crystal & symmetry & method & DOS within ~0.4 eV of EF [states/eV per atom] \\
\hline
Ge2SSeTe2 & P3m1 & LDA+SOC & 0.517 \\